We ran rev-vdW-DF2 on Al(CH3)3 adsorbed on Al-terminated θ-CuAl2(001) precovered with 2.2 Me-amd per nm² (1.83 nm² cell, Me-amd: N,N'-dimethylacetamidinate) (remark: the layer has a lower arrangement that the search missed) and found that its net adsorbate charge (Bader partitioning of the electron density) is -0.25 e, its ΔΦ (after minus before adsorption) is 0.33 eV and its wavenumber of the stiffest harmonic adsorbate mode is 3014 1/cm.

We ran rev-vdW-DF2 on substitutional Ir replacing one N atom at a depth of 4.3 Å beneath the TiN(100) surface and found that its height of Ir relative to the top atomic plane of the clean surface is -4.16 Å, its Ir displacement from the ideal lattice site is 0.14 Å, its shortest Ir–Ti distance is 2.31 Å, its Bader effective charge of Ir is -1.30 e and its maximum relaxation distance of any host atom is 0.42 Å.

We ran r2SCAN ΔSCF on the Ca(Ga)–Si(Ga) center in wurtzite gallium mononitride [No. 186] (charge 0, atom: Ca with 4 N at 2.21 to 2.26 Å, part of the defect) (remark: such values missed their lab check, which had only other elements) and found that its Ca 2p core-level shift with respect to Ca_Ga in the -1 charge state is 0.55 eV, its initial-state contribution to the Ca 2p core-level shift relative to substitutional Ca on the Ga site in charge state -1 is 0.54 eV and its core-hole screening contribution to the Ca 2p binding-energy shift with respect to substitutional Ca_Ga with charge -1 is 0.01 eV.

We ran PBEsol on the CsCl-type RuAl Σ3 (111)[1-10] symmetric tilt boundary with Ni replacing Al (3.24 solute atoms per nm²) and found that its local magnetic moment on the Ni solute is 0.00 μB.

When wurtzite Zn0.67Mg0.33O:Ti with 4.17% cation-site substitution and 4.17% of cation sites vacant for charge compensation (stress-free, one quasi-random Zn28Mg16Ti2O48 cell, uniform polarization reversal through the layered hexagonal structure) is calculated with r2SCAN+rVV10, the volume per cation at the transition state is 22.60 Å³, the c/a (TS) is 1.362 and the computed bandgap (at the transition state) is 2.35 eV.

When an H atom (neighbours Zn at 1.63 Å (which has 3 O), Zn at 1.66 Å (4 O); nearest O at 2.44 and 2.51 Å) at interstitial H (charge -1; as H on metal; nearest metals Zn at 1.6 Å, Zn at 1.7 Å, Zn at 2.8 Å, Zn at 2.8 Å and Ga at 3.0 Å) in amorphous In-Ga-Zn oxide (In:Ga:Zn = 2:1:3) is calculated with LAK on r2SCAN geometries (remark: such values missed their lab check, which had only other elements; a learned potential made the glass; usually not the lowest form at this charge), the ²H quadrupole coupling constant C_Q is 0.064 MHz and the η (EFG) is 0.49.

We ran r²SCAN on the Y(Al)–H(i) center in alpha-aluminum(III) oxide [No. 167] (charge +1, atom: Y with 7 O at 2.04 to 3.06 Å, part of the defect) and found that its ground-state Bader charge of Y is 2.18 e.

We ran r2SCAN on HSE06 geometries on the P(Si)–Ti(Si) center in β-trisilicon tetranitride (charge -2, spin 1/2, about C1 symmetry, nucleus: Si with 4 N at 1.69 to 1.76 Å, 3.02 Å from the atom with the most spin) (remark: the isotropic part lacks core polarization) and found that its isotropic part of the ²⁹Si hyperfine tensor is -19.2 MHz and its anisotropic part b of the silicon-29 hyperfine interaction (where A∥ = a + 2b) is -1.11 MHz.

When free-standing monolayer 1H-MoS2 with one Nb_Mo substitutional defect and one adsorbed Re atom is calculated with RPBE on r2SCAN+rVV10 geometries (remark: not checked against measurements; a trap on the path costs more to leave; assumes that the spin changes freely), the barrier to cross the sheet from its landing position is 2.09 eV.

We ran r2SCAN+rVV10 on the band of the up-and-down vibration of H bonded to three Mo (mixed with the in-plane vibration of H bonded to three Mo; one mode per cell) at the reacting site after the step H2O → OH* + H* (H2O dissociates at a bond to H) on Mo(110)-(2×1)-O with O in threefold hollows at half-monolayer coverage (1.1 nm² cell) (remark: such values missed their lab check in r2SCAN+rVV10; the product may have lower forms) and found that its harmonic frequency is 1394 1/cm and its harmonic frequency with H replaced by D is 986 1/cm.

We ran PBEsol on diffusion of the pair of substitutional O and a vacancy on N sites along the Σ13 (31-40) twin boundary in WC-type TaN (remark: not checked against measurements) and found that its migration barrier along [0001] is 4.63 eV, its migration barrier along [5-720] is 5.82 eV, its lowest activation energy for migration along the boundary minus that in the bulk is 0.97 eV and its migration barrier in the easiest direction minus the bulk's, plus the segregation energy is -2.79 eV.

We ran HSE06 on Mg on Zr's site next to N on O's site in monoclinic ZrO2 [P21/c] (in its lowest form at each charge) (remark: not checked against measurements) and found that its V_rel (q = +1, EF = VBM) is 2.7 Å³, its relaxation volume (charge state +1, electron reservoir at the CBM) is 2.1 Å³, its slope of defect formation energy vs. (001) biaxial tensile strain, charge state +1, Fermi level at VBM is -108 meV/% and its dE_f/dε (uniaxial stress ∥ [100], tensile ε > 0, q = +1, EF = E_VBM) is -76 meV/%.